Calculations on a Si-site vacancy (V<sub>Si</sub>) in monoclinic Cu<sub>2</sub>SiS<sub>3</sub> (space group Cc) with r2SCAN with HSE06 band edges (remark: further charges may be stable) yield a number of unpaired electrons (q = 0) of 0.00, a number of unpaired electrons (q = -2) of 2 and a number of unpaired electrons (q = -3) of 1. With r2SCAN+rVV10 with HSE06 band edges, we obtain for a C-site vacancy (V<sub>C</sub>) in C<sub>4</sub>H<sub>6</sub>N<sub>8</sub>S<sub>2</sub> (space group P2<sub>1</sub>/c) (4e site (0.4, 0.07, 0.14)) a number of unpaired electrons (q = 0) of 0.00, a number of unpaired electrons (q = -1) of 1 and a number of unpaired electrons (q = -2) of 0.00.